Computed values

DFT-HSE06 run on hafnon (hafnium(IV) silicate), As interstitial (Asᵢ) finished: r_min(As–O), charge state q = +5 = 1.63 Å, r_min(As–O), charge state q = +3 = 1.72 Å, r_min(As–O), charge state q = +1 = 1.95 Å, r_min(As–O), charge state q = -1 = 2.01 Å, r_min(As–Si), charge state q = -3 = 2.20 Å, r_min(As–Si), charge state q = -5 = 2.17 Å